Task: estimate the r²SCAN+rVV10 with HSE06 band edges + a polaron self-interaction correction result for Sr on Al's site in In3AlAs4 (P-43m) (an ordered alloy) (remark: spin-orbit coupling matters here, and is left out; may be too deep; this method missed its lab check).
Answer: transition level above valence band (0/-1) 0.38 eV and transition level below conduction band (0/-1) 0.66 eV

Q: What does rev-vdW-DF2 give for Al(CH3)2 adsorbed on Al-terminated Al3Ta(110) precovered with 17.9 Ta per nm² (1.4 nm² cell) (remark: this method missed its lab check on clean surfaces)?
A: The formation energy (against Al(s), CH4(g) and H2(g)) is -1.29 eV and the change in adsorption energy from the clean surface (positive if weaker) is -1.96 eV.

Q: What does PBE0-D3(BJ)/SMD//B3LYP-D4 with 12 explicit outer waters give for the loss of H⁺ and 2 H2O from [Ba(C4H5O6)(H2O)8]⁺ in water to give [Ba(C4H4O6)(H2O)6] (ligand, in any protonation state: L-tartrate) (remark: the same calculation in ωB97M-V/SMD missed its lab check; the method's mean absolute error on like measurements is 2.2 log units)?
A: The pKa at 25 °C is -1.5.

Q: What does HSE06 on r²SCAN geometries give for a Zn atom (bonded to 4 O; 2.78 Å from the defect) at interstitial H (charge +1; as a hydroxyl; nearest metals Zn at 2.3 Å, Ga at 2.3 Å, Zn at 2.8 Å, Ga at 2.9 Å and Ga at 3.0 Å) in amorphous oxide with a metal composition of In:Ga:Zn = 1:3:2 (remark: such values missed their lab check; a learned potential made the glass; includes a lasting rearrangement of the glass)?
A: The quadrupole coupling C_Q of ⁶⁷Zn is 33.1 MHz.

Task: estimate the r²SCAN+rVV10 result for the reaction O-Sn(OMe)3* + H2O → O-Sn(OH)(OMe)2* + MeOH (co-reactant's ligand exchange; following O-H* + Sn(OMe)4 → O-Sn(OMe)3* + MeOH; the grafted Sn is bonded to two O and one OH of the surface) on hydroxylated β-Ga2O3(010) with 5.8 terminal and 5.8 bridging OH/nm² (1.37 nm² cell) (remark: not checked against measurements).
Answer: adsorption energy before reaction (negative if bound) -0.72 eV, reaction energy (from the separated reactants to the separated products) -0.03 eV, reaction energy (from the separated reactants to the adsorbed products, before desorption) -0.42 eV and desorption energy of the gaseous product 0.39 eV

Task: estimate the RPBE//r²SCAN+rVV10 result for the etch step (*Ge)2(*GeH)GeCl + HF(g) → (*Ge)2GeClF + *GeH2 (HF breaking the Ge-Ge dimer bond) on H-terminated Ge(100)-(2×1) (one H per dimer atom) (1.28 nm² cell) (remark: not checked against measurements).
Answer: adsorption energy before reaction (negative if bound) -0.11 eV and reaction energy (from the separated reactants to the product) 0.09 eV

Q: What does PBEsol + non-self-consistent spin-orbit coupling on rescaled r²SCAN geometries give for a free-standing (110) slab, 1.74 nm thick, of cubic tantalum carbide (Fm-3m) (11 atomic layers, 300 K, current along [001]) (remark: not checked against measurements)?
A: The ballistic conductance per width (Fermi level shifted by -0.2 eV) is 17.2 G₀/nm, the ballistic conductance per width (Fermi level shifted by -0.1 eV) is 17.6 G₀/nm, the ballistic conductance per width (Fermi level shifted by +0.1 eV) is 18.0 G₀/nm and the ballistic conductance per width (Fermi level shifted by +0.2 eV) is 18.9 G₀/nm.

Task: estimate the one-shot HSE06 on r²SCAN+rVV10 orbitals and geometries result for a freestanding (111)-oriented ZrO2 thin film 6 cation layers thick, cut from the ferroelectric orthorhombic Pca2_1 phase (polar axis c, with 1 × (OH⁻ added on the positive face and H⁺ added on the negative face), doped with 2 Gd for Zr and 1 O vacancy per 46 Å² cell, dopants in the outermost cation layer at the polarization's negative face) (remark: not checked against measurements; includes a lasting rearrangement of the host; sensitive to the arrangement of H; the k-mesh can miss a band edge; 4f levels left out).
Answer: ionisation energy (polarization's positive face) 7.29 eV, ionisation energy (polarization's negative face) 6.12 eV, electron affinity (polarization's positive face) 2.06 eV, electron affinity (polarization's negative face) 0.89 eV and calculated band gap (counting any surface states) 5.23 eV

Q: What does LAK on r²SCAN geometries give for an O atom (bonded to 1 In and 3 Zn at 1.88 to 2.14 Å) in In-Zn-O in the amorphous phase (In:Zn at. ratio 1:3) (defect-free, quenched sample 5) (remark: such values missed their lab check; a learned potential made the glass)?
A: The quadrupole coupling C_Q of ¹⁷O is -2.57 MHz.

Task: estimate the r²SCAN on HSE06 geometries result for Be on C's site next to interstitial C in C (Fd-3m) (charge -1, spin 1/2, about C1 symmetry, nucleus: C with 4 C at 1.49 to 1.56 Å, 2.17 Å from the atom with the most spin) (remark: this charge is never the stable one; in a test radical the isotropic part was over 25% off the all-electron value).
Answer: isotropic ¹³C hyperfine coupling a 45.5 MHz and axial ¹³C hyperfine coupling b (A∥ = a + 2b) 4.27 MHz

Task: estimate the r2SCAN meta-GGA result for an O atom (bonded to 1 In and 2 Ga; 2.42 Å from the defect) at interstitial H (charge -1; as H on metal; nearest metals Ga at 1.7 Å, Ga at 1.8 Å, Ga at 2.7 Å, Ga at 2.9 Å and Zn at 3.2 Å) in amorphous oxide with a metal composition of In:Ga:Zn = 1:4:1 (remark: not checked against measurements; a learned potential made the glass; usually not the lowest form at this charge; without the cell's charged background, about 0.2 eV higher per unit of positive charge; with the core hole its sign may differ).
Answer: initial-state O 1s binding-energy shift (relative to its element's mean in the defect-free film) -0.27 eV and initial-state O 1s binding-energy shift (relative to the same atom without the defect) -0.33 eV

Task: estimate the r²SCAN+rVV10//rev-vdW-DF2 result for Ti(N(CH3)2)2Cl2 adsorbed on Al-terminated Al3Ti(110) precovered with 5.0 C2H5 per nm² (1.4 nm² cell) (remark: the same calculation in rev-vdW-DF2 missed its lab check on clean surfaces).
Answer: adsorption energy (negative if bound) -0.55 eV

Task: estimate the RPBE ΔSCF on r²SCAN+rVV10 geometries result for a surface Ta atom (bonded to 4 N, and to P of the adsorbate; 0.7 Å below the adsorbate-free surface's top heavy atom; one of 2 alike) beside reacted PCl3 (split into P (on N and Ta) and 3 × Cl (on Ta)) on bare cubic TaN(100), distorted (coverage 0.65 per nm²) (remark: its lab check passed, but had no case like this; the thin slab distorts; the surface is metastable, as it has a lower form; the slab is probably too thin, so it may be 0.4 eV off; its calibration, in a metal, may not carry over; other products may be lower).
Answer: core-level Ta 4f7/2 binding energy (from the Fermi level, calibrated to one measured line) 23.35 eV

Q: What does r²SCAN ΔSCF on r²SCAN+rVV10 geometries give for a surface Hf atom (bonded to 3 O and 3 F, and to O of the adsorbate; 2.6 Å below the adsorbate-free surface's top heavy atom) beside intact adsorbed HCOOH on F-terminated amorphous HfO2 (6.7 F nm⁻²) (coverage 0.84 per nm²) (remark: its lab check passed, but had no case like this; one small patch, and a learned potential made the glass; the surface is metastable, as it has a lower form; its calibration, in a metal, may not carry over; at best metastable, as a reacted form is lower; a bond of the surface opens; less sure for a transition metal in a compound)?
A: The core-level Hf 4f7/2 binding energy (from the vacuum level of the adsorbate-free surface, calibrated to one measured line) is 22.53 eV.

Q: What does HSE06 on r²SCAN geometries give for an O atom (bonded to 1 In and 3 Zn; 3.46 Å from the defect) at interstitial H (charge +1; as a hydroxyl; nearest metals Zn at 2.4 Å, Zn at 2.5 Å, In at 2.7 Å, In at 2.7 Å and Zn at 3.0 Å) in In-Zn-O in the amorphous phase (In:Zn at. ratio 1:2) (remark: such values missed their lab check; a learned potential made the glass)?
A: The quadrupole coupling C_Q of ¹⁷O is -1.89 MHz.

Task: estimate the harmonic transition-state theory on RPBE//rev-vdW-DF2 result for cleavage of AlH(CH3)2* into Al(CH3)2* and H* on NiAl(110) with Al/Ni termination and 3.0 preadsorbed EtCp per nm² (1.64 nm² cell) (remark: the layer rearranges into a higher form than its reference, and a lower one may exist; any barrier to entering the layer is left out).
Answer: log10 of the reaction probability per collision from the gas (300 °C, if the layer doesn't block it) -3.6

Task: estimate the HSE06 hybrid DFT result for a substitutional Os impurity at the Si site in alpha-quartz silica (charge -1, spin 3/2, about C2 symmetry, nucleus: O with 2 Si at 1.61 to 1.63 Å, 3.47 Å from the atom with the most spin, mean of 2 alike).
Answer: principal ¹⁷O hyperfine value (smallest in size) 0.22 MHz, principal ¹⁷O hyperfine value (middle in size) 0.82 MHz, principal ¹⁷O hyperfine value (largest in size) 0.87 MHz and core-polarization part of the isotropic ¹⁷O hyperfine coupling 0.01 MHz

Q: What does rev-vdW-DF2 give for the band of the symmetric Mo-F stretch of F bonded to three Mo (one mode per cell) at the reacting site before the step F* + SiF3* → SiF4 (earlier: SiF4 dissociates at its bond to F) on bare (110)-oriented Mo (1.1 nm² cell)?
A: The mean length of the stretching bonds is 2.195 Å.

Task: estimate the r2SCAN meta-GGA result for a substitutional La impurity at the Al site neighboring a substitutional C impurity at the Al site in corundum (alumina) (charge +1, atom: O with 1 C at 1.29 Å, 1 Al at 2.02 Å and 1 La at 2.58 Å, 1.3 Å from the defect).
Answer: Bader charge of O (ground state) -1.36 e and change in the Bader charge of O (from the perfect crystal) 0.31 e

Q: What does CCSD(T) with measured sublimation enthalpies and rev-vdW-DF2's formation energy of the solid give for the deposition reaction RhCl(CO)2 + 2 Al(CH3)3 → RhAl + Al(CH3)2Cl + 2 CO + 4 CH3 (solid RhAl, all other species gaseous)?
A: The reaction enthalpy at 298 K is 2.97 eV.

Task: estimate the rev-vdW-DF2//r²SCAN+rVV10 result for the reaction HF(g) → F(surface) + 1/2 H2(g) on Ir(111)-O(2×2) at θ_O = 1/4 ML in fcc sites, after 3.9 nm⁻² of F adsorb (1.02 nm² cell) (remark: r2SCAN+rVV10 missed its lab check).
Answer: mean reaction energy (from zero up to this coverage) 0.22 eV

Task: estimate the HSE06 + transition-state theory with r²SCAN prefactors result for interstitial H in amorphous In2O3 (in cells of 150 atoms) (150-atom sample no. 2) (remark: a learned potential made the glass; the activation energy is too high, to judge by measurements on In-Ga-Zn oxides).
Answer: log10 of the defect's diffusivity in cm²/s (charge +1, at 100 °C) -20.5, log10 of the defect's diffusivity in cm²/s (charge +1, at 200 °C) -16.5, log10 of the defect's diffusivity in cm²/s (charge +1, at 300 °C) -13.9 and log10 of the defect's diffusivity in cm²/s (charge +1, at 400 °C) -12.0

Q: What does r²SCAN on r²SCAN+rVV10 geometries give for intact adsorbed tricarbonyl(1,3-cyclohexadiene)ruthenium on surface-hydroxylated m-ZrO2(-111) (4.5 OH_br/nm²) (coverage 0.75 per nm²)?
A: The shift of the vacuum level by the adsorbate (relative to the adsorbate-free surface) is -0.38 eV.

Q: What does HSE06 ΔSCF on r²SCAN+rVV10 geometries give for a surface N atom (bonded to H and Si, and to O of the adsorbate; 0.1 Å below the adsorbate-free surface's top heavy atom) beside reacted O2 (split into O (on N) and O (on Si)) on a-Si3N4 with 4.3 F/nm² and 4.3 NH/nm² (coverage 0.86 per nm²) (remark: its lab check passed, but had no case like this; one small patch, and a learned potential made the glass; the surface is metastable, as it has a lower form; other products may be lower)?
A: The core-level N 1s binding energy (from the vacuum level of the adsorbate-free surface, calibrated to one measured line) is 405.15 eV and the core-level N 1s binding-energy shift (relative to the substrate's own line) is 2.24 eV.